First-principles data

crystal  system  theory  shortest bond from adsorbate N to surface Ru [Å]
atomic N adsorbed on Ru(0001) precovered with 1.3 hfac per nm²  1.59 nm² cell, hfac: hexafluoroacetylacetonate  rev-vdW-DF2  1.91